First-principles data

Sc2Ag4Zn3 (Fmmm) | r2SCAN | V/N 17.0 Å³ per atom
SrPd3Ag9 (C2/m) | r2SCAN | Bader volume averaged over Sr sites 18.8 Å^3 | Bader volume averaged over Pd sites 18.2 Å^3 | Bader volume averaged over Ag sites 18.7 Å^3